First-principles data

Calculations on extra Si atom at an interstitial site near the SiO2/Si3N4 interface (6.6 Å into the amorphous Si3N4 from interface 2, bonded to 4 N at charge +4, bonded to 1 H + 2 N + 1 Si at charge -2) with DFT-HSE06 (remark: one site in one model) yield a net spin moment (charge state -1) of 1 μB, a length of the Si atom's shortest bond, to N (charge state -1) of 1.702 Å, an intrinsic atomic orbital (IAO) charge of the Si atom (charge state -1) of 0.74 e and a largest Hirshfeld spin of one atom, on Si (charge state -1) of 0.52 μB. Calculations on Ti atom adsorbed on the surface of a freestanding 1T-ZrS2 monolayer with DFT-HSE06 (remark: such sites, shapes and spins missed their lab check) yield a net spin moment (charge +2) of 2 μB, a distance from the Ti atom to its nearest neighbour, S (charge +2) of 2.39 Å, a height of the Ti atom above the sheet's outer atomic plane (charge +2) of 1.17 Å, a Bader charge of the Ti atom (charge +2) of 1.47 e, a net spin moment (charge +1) of 3 μB and a distance from the Ti atom to its nearest neighbour, S (charge +1) of 2.36 Å. With DFT-HSE06, we obtain for an O vacancy with 2 added F atoms near the amorphous Al2O3/bixbyite In2O3(001) interface (z = 5.2 Å into amorphous Al2O3, with z = 0 at interface 1) (remark: one site in one model) a net spin moment (charge state 0) of 0.00 μB. With DFT-HSE06, we obtain for WSe2 (2H, freestanding monolayer, 2% biaxial tension) with Re in place of one W atom (remark: such sites, shapes and spins missed their lab check) a net spin moment (charge +1) of 0.0 μB, a distance from the Re atom to its nearest neighbour, Se (charge +1) of 2.51 Å, a Bader charge of the Re atom (charge +1) of 0.68 e, a net spin moment (charge 0) of 1 μB, a distance from the Re atom to its nearest neighbour, Se (charge 0) of 2.48 Å and a Bader charge of the Re atom (charge 0) of 0.71 e. Calculations on interstitial H near the interface of SiO2 on the polar faces of 4H-SiC (1.0 Å into the 4H-SiC from interface 1, the Si face, (0001), of 4H-SiC against SiO2, bonded to 1 C + 1 Si at charge +1, bonded to 3 Si at charge -1) with DFT-HSE06 (remark: one site in one model) yield a net spin moment (charge state 0) of 1 μB, a length of the H atom's shortest bond, to C (charge state 0) of 1.088 Å, an intrinsic atomic orbital (IAO) charge of the H atom (charge state 0) of 0.14 e and a largest Hirshfeld spin of one atom, on Si (charge state 0) of 0.32 μB. Calculations on Cu substituting for N in free-standing single-layer h-BN with DFT-HSE06 (remark: such sites, shapes and spins missed their lab check) yield a net spin moment (charge +2) of 0.0 μB, a distance from the Cu atom to its nearest neighbour, B (charge +2) of 2.08 Å, a Bader charge of the Cu atom (charge +2) of 0.13 e, a net spin moment (charge +1) of 1 μB, a distance from the Cu atom to its nearest neighbour, B (charge +1) of 2.00 Å and a Bader charge of the Cu atom (charge +1) of -0.03 e. Calculations on Sn on Ga's site with added H near the interface of amorphous HfO2 on amorphous InGaZnO4 (2.9 Å into the amorphous InGaZnO4 from interface 1) with DFT-HSE06 (remark: one site in one model) yield a net spin moment (charge state +2) of 0.00 μB. With DFT-HSE06, we obtain for Bi on Ga's site in free-standing monolayer GaS (remark: such sites, shapes and spins missed their lab check) a net spin moment (charge 0) of 0.0 μB, a distance from the Bi atom to its nearest neighbour, S (charge 0) of 2.67 Å, a Bader charge of the Bi atom (charge 0) of 0.95 e, a net spin moment (charge -1) of 1 μB, a distance from the Bi atom to its nearest neighbour, S (charge -1) of 2.71 Å and a Bader charge of the Bi atom (charge -1) of 0.65 e. With DFT-HSE06, we obtain for Si dangling bond with two Si and one O back bonds near the Si(001)/HfO2 interface (0.6 Å from the bottom HfO2/Si(001) interface (interface 2), on the Si side) (remark: one site in one model) a net spin moment (charge state -1) of 0.00 μB, a length of the Si atom's shortest bond, to O (charge state -1) of 1.703 Å and an intrinsic atomic orbital (IAO) charge of the Si atom (charge state -1) of 0.20 e. Calculations on Na atom adsorbed on the surface of a freestanding 1T-HfS2 monolayer with DFT-HSE06 (remark: a carrier spreads over the cell; such sites, shapes and spins missed their lab check) yield a net spin moment (charge 0) of 1 μB, a distance from the Na atom to its nearest neighbour, S (charge 0) of 2.76 Å, a height of the Na atom above the sheet's outer atomic plane (charge 0) of 1.81 Å and a Bader charge of the Na atom (charge 0) of 0.90 e. With DFT-HSE06, we obtain for N_O + F near the interface of amorphous Al2O3 on amorphous InGaZnO4 (z = 6.5 Å into amorphous InGaZnO4, with z = 0 at interface 1) (remark: one site in one model) a net spin moment (charge state +1) of 1 μB and a largest Hirshfeld spin of one atom, on N (charge state +1) of 0.64 μB. Calculations on indium on the aluminum site near the interface of a-Al2O3 on a-InGaZn4O7 (0.9 Å from interface 1 in a-Al2O3, coordinated by 4 O) with DFT-HSE06 (remark: one site in one model) yield a net spin moment (charge state +1) of 1 μB, a length of the In atom's shortest bond, to O (charge state +1) of 2.009 Å, an intrinsic atomic orbital (IAO) charge of the In atom (charge state +1) of 1.26 e and a largest Hirshfeld spin of one atom, on O (charge state +1) of 0.88 μB. Calculations on substitutional Si on the Sn site in freestanding 1T-SnS2 monolayer with DFT-HSE06 (remark: such sites, shapes and spins missed their lab check) yield a net spin moment (charge 0) of 0.0 μB, a distance from the Si atom to its nearest neighbour, S (charge 0) of 2.36 Å and a Bader charge of the Si atom (charge 0) of 2.44 e. With HSE06+D3(BJ), we obtain for interstitial H near the interface of h-BN on monolayer MoS2 (0.5 Å into the h-BN from interface 1, bonded to 1 N at charge +1, bonded to 1 S at charge -1) (remark: one site in one model) a net spin moment (charge state -1) of 0.00 μB, a length of the H atom's shortest bond, to S (charge state -1) of 1.392 Å and an intrinsic atomic orbital (IAO) charge of the H atom (charge state -1) of 0.01 e. Calculations on a Si dangling bond (backed by three O) near the interface of SiO2 on Si(110) (4.3 Å into the amorphous SiO2 from interface 2) with DFT-HSE06 (remark: one site in one model) yield a net spin moment (charge state -1) of 0.00 μB, a length of the Si atom's shortest bond, to O (charge state -1) of 1.694 Å and an intrinsic atomic orbital (IAO) charge of the Si atom (charge state -1) of 0.83 e. Calculations on MoS2 (2H, freestanding monolayer, 2% biaxial tension) with Mo in place of one S atom with DFT-HSE06 (remark: such sites, shapes and spins missed their lab check) yield a net spin moment (charge +1) of 1 μB, a net spin moment (charge 0) of 2 μB and a net spin moment (charge -1) of 3 μB. Calculations on Ru on W's site beside a vacancy of S in free-standing monolayer 2H-WS2 with DFT-HSE06 (remark: such sites, shapes and spins missed their lab check) yield a net spin moment (charge +1) of 1 μB, a distance from the Ru atom to its nearest neighbour, S (charge +1) of 2.33 Å, a Bader charge of the Ru atom (charge +1) of 0.38 e, a net spin moment (charge 0) of 0.0 μB, a distance from the Ru atom to its nearest neighbour, S (charge 0) of 2.32 Å and a Bader charge of the Ru atom (charge 0) of 0.41 e. With r²SCAN+rVV10, we obtain for one Ar atom on free-standing monolayer h-BN with a four-atom hole (one N and its three neighbours) whose 6 rim atoms each carry one H (at the physisorption minimum) a net spin moment of 0.00 μB. Calculations on H_i near the a-ZrO2/a-Al2O3 interface (distance to interface 1 = 0.6 Å, in a-Al2O3, CN(O) = 1 at q = +1, CN(Zr) = 2 at q = -1) with DFT-HSE06 (remark: one site in one model) yield a net spin moment (charge state 0) of 1 μB, an intrinsic atomic orbital (IAO) charge of the H atom (charge state 0) of 0.04 e and a largest Hirshfeld spin of one atom, on H (charge state 0) of 0.39 μB. Calculations on an H atom in an interstitial position near the boundary between monoclinic HfO2(001) and amorphous SiO2 (0.6 Å into the monoclinic HfO2 from interface 2, bonded to 1 O at charge +2, bonded to 1 Hf + 1 Si at charge -1) with DFT-HSE06 (remark: one site in one model; its depth differs with its charge) yield a net spin moment (charge state +1) of 0.00 μB, a length of the H atom's shortest bond, to O (charge state +1) of 1.03 Å and an intrinsic atomic orbital (IAO) charge of the H atom (charge state +1) of 0.37 e. With DFT-HSE06, we obtain for Mo on Se's site beside a vacancy of Se across the layer in free-standing monolayer 2H-MoSe2 (remark: may be a broken-symmetry spin state; such sites, shapes and spins missed their lab check) a net spin moment (charge +1) of 1 μB, a net spin moment (charge -1) of 1 μB and a net spin moment (charge -2) of 0.0 μB. Calculations on an extra hydrogen atom in an interstitial position near the Al2O3/SiC(0001) boundary (4H polytype) (5.2 Å into the 4H-SiC from interface 1, the Si face, (0001), of 4H-SiC against Al2O3, bonded to 1 C + 1 Si at charge +1, bonded to 4 Si at charge -1) with DFT-HSE06 (remark: one site in one model) yield a net spin moment (charge state +1) of 0.00 μB, a length of the H atom's shortest bond, to C (charge state +1) of 1.113 Å and an intrinsic atomic orbital (IAO) charge of the H atom (charge state +1) of 0.25 e. Calculations on oxygen vacancy (V_O) in the vicinity of the Si2N2O/Si(001) interface (2.3 Å from interface 2 in a-Si2N2O, coordinated by 2 Si) with DFT-HSE06 (remark: one site in one model) yield a net spin moment (charge state +2) of 0.00 μB and a shortest distance across the vacancy, Si-Si (charge state +2) of 4.43 Å. Calculations on defect complex of an oxygen vacancy and an added sulfur atom near the a-SiO2/a-InGaZnO4 heterointerface (z = 0.8 Å into amorphous InGaZnO4, with z = 0 at interface 1) with DFT-HSE06 (remark: one site in one model) yield a net spin moment (charge state +2) of 0.00 μB, a length of the S atom's shortest bond, to O (charge state +2) of 1.68 Å and an intrinsic atomic orbital (IAO) charge of the S atom (charge state +2) of 0.19 e. With HSE06+D3(BJ), we obtain for an O dangling bond (backed by one Si) near the interface of amorphous SiO2 on monolayer MoS2 (0.5 Å into the amorphous SiO2 from interface 1) (remark: one site in one model) a net spin moment (charge state -1) of 0.00 μB, a length of the O atom's shortest bond, to Si (charge state -1) of 1.537 Å and an intrinsic atomic orbital (IAO) charge of the O atom (charge state -1) of -1.05 e. With DFT-HSE06, we obtain for O_i near the a-HfO2/a-InGaZn4O7 interface (3.1 Å into the amorphous InGaZn4O7 from interface 1, bonded to 1 Ga + 1 In + 2 Zn at charge 0, bonded to 1 Ga + 1 In + 2 Zn at charge -2) (remark: one site in one model) a net spin moment (charge state -2) of 0.00 μB, a length of the O atom's shortest bond, to Zn (charge state -2) of 1.925 Å and an intrinsic atomic orbital (IAO) charge of the O atom (charge state -2) of -1.05 e. Calculations on a missing oxygen atom near the interface of o-Hf0.5Zr0.5O2(100) on a-SiO2 (3.3 Å from interface 2 in a-SiO2, coordinated by 2 Si) with DFT-HSE06 (remark: one site in one model) yield a net spin moment (charge state +2) of 0.00 μB and a shortest distance across the vacancy, Si-Si (charge state +2) of 4.75 Å. Calculations on Na atom adsorbed on the surface of a freestanding 1T-PtSe2 monolayer with DFT-HSE06 (remark: such sites, shapes and spins missed their lab check) yield a net spin moment (charge +1) of 0.0 μB, a distance from the Na atom to its nearest neighbour, Se (charge +1) of 2.99 Å, a height of the Na atom above the sheet's outer atomic plane (charge +1) of 2.09 Å, a Bader charge of the Na atom (charge +1) of 0.90 e, a net spin moment (charge 0) of 1 μB and a distance from the Na atom to its nearest neighbour, Se (charge 0) of 2.93 Å. Calculations on V_Si near the SiO2/Si0.75Ge0.25(001) interface (Si0.75Ge0.25 pseudomorphic to Si) (4.8 Å from interface 2 on the Si0.75Ge0.25 side, at a site with 1 Ge and 3 Si nearest neighbours) with DFT-HSE06 (remark: one site in one model) yield a net spin moment (charge state +1) of 1 μB, a shortest distance across the vacancy, Si-Ge (charge state +1) of 2.74 Å and a largest Hirshfeld spin of one atom, on Si (charge state +1) of 0.43 μB. With DFT-HSE06, we obtain for the H interstitial near the interface between HfO2/SiO2 and Si0.5Ge0.5(001) strained to Si (0.3 Å into the Si0.5Ge0.5 from interface 1, the upper (001) face of Si0.5Ge0.5 against SiO2, bonded to 1 Ge + 1 Si at charge +1, bonded to 1 Si at charge -1) (remark: one site in one model) a net spin moment (charge state -1) of 0.00 μB, a length of the H atom's shortest bond, to Si (charge state -1) of 1.49 Å and an intrinsic atomic orbital (IAO) charge of the H atom (charge state -1) of -0.19 e. Calculations on an O vacancy with 2 N in place of 2 O beside it near the interface of amorphous Al2O3 on amorphous In3GaZn2O8 (z = 0.4 Å into amorphous In3GaZn2O8, with z = 0 at interface 1) with DFT-HSE06 (remark: one site in one model; a broken-symmetry spin state) yield a net spin moment (charge state +2) of 0.00 μB and a largest Hirshfeld spin of one atom, on N (charge state +2) of -0.82 μB. With DFT-HSE06, we obtain for missing O atom with 2 H atoms added, near the boundary of amorphous HfO2 on amorphous InGa3Zn2O8 (z = 2.5 Å into amorphous InGa3Zn2O8, with z = 0 at interface 1) (remark: one site in one model) a net spin moment (charge state +2) of 0.00 μB.